1. 4H-SiC in P63mc, interstitial N next to interstitial N, 4H polytype, charge +1, spin 1/2, about C1 symmetry, nucleus: Si with 2 N at 1.67 to 1.73 Å and 3 C at 1.79 to 2.24 Å, 1.67 Å from the atom with the most spin: r²SCAN on HSE06 geometries (remark: this charge is never the stable one; the isotropic part lacks core polarization) isotropic ²⁹Si hyperfine coupling a 22.8 MHz, axial ²⁹Si hyperfine coupling b (A∥ = a + 2b) -1.00 MHz
2. V_O in amorphous Ga-Zn-O (Ga:Zn = 1:2 at. ratio): HSE06 (remark: a learned potential made the glass; probably too shallow; leaves out levels buried in the valence band) standard deviation over sites of the filled Kohn-Sham defect level (charge 0) 0.34 eV
3. elemental rhodium (Rh) in Fm-3m, point defect Pd<sub>Rh</sub>: PBEsol + defect scattering theory residual resistivity in the dilute limit 0.633 μΩ cm per at.%
4. gas-phase reaction ZrH4 + H2O → ZrH3(OH) + H2: CCSD(T)//PBE0-D3(BJ) (remark: not checked against measurements) reaction enthalpy at 298 K -204.5 kJ/mol
5. a-TiO<sub>2</sub> (4.1 OH/nm²), reaction O-[C3H9Si]* + MoCl5 → O-MoCl4* + [C3H9Si]Cl at a full inhibitor layer of (dimethylamino)trimethylsilane (bound by SiMe3(NMe2) + H* → SiC3H9* + C2H7N; 3.4 per nm²), less one molecule per cell,, 1.46 nm² of surface per supercell: optB88-vdW//r²SCAN+rVV10 (remark: not checked against measurements; one patch of a glass that a learned potential made) reaction energy (from the separated reactants to the adsorbed products) -1.25 eV
6. Si in place of Hf at the 180° domain wall on (100) in polar orthorhombic (Pca21) Hf0.5Zr0.5O2, with the tetragonal pattern kept and the polar layers in register, cations ordered in planes that alternate along c, charge 0, defect at (0, 0, 0) of the non-polar parent's cell, one defect per 51 Å² of wall: LDA on r²SCAN+rVV10 geometries (remark: not checked against measurements; the defect partly reverses its neighbours) size of its energy difference between the two domains 0.018 eV
7. gas-phase dissociative ionization e⁻ + ZnCl(dmae) → ZnCl + dmae⁺ (rearranged) + 2 e⁻, dmae: 2-dimethylaminoethoxo: ωB97M-V//ωB97X-D3(BJ) (remark: not checked against measurements) thermochemical threshold energy at 0 K 9.07 eV
8. Ti(OH)<sub>4</sub>(H<sub>2</sub>O)<sub>2</sub> + C<sub>6</sub>H<sub>6</sub>O<sub>2</sub> = Ti(C<sub>6</sub>H<sub>4</sub>O<sub>2</sub>)(OH)<sub>2</sub>(H<sub>2</sub>O)<sub>2</sub> + 2 H<sub>2</sub>O (aqueous), ligand, in any protonation state: catecholate: PBE0-D3(BJ)/SMD//B3LYP-D4 with no outer waters (remark: not checked against measurements, and ωB97M-V/SMD's mean absolute error on binding constants is 8.1 log units) log10 of the equilibrium constant at 25 °C 7.4